Simulation summary

Within r²SCAN+rVV10, ThTe2Br2 (space group C2/m) is found to have an avg. Bader charge (Th) of 2.19 e, an avg. Bader charge (Te) of -0.45 e and an avg. Bader charge (Br) of -0.65 e.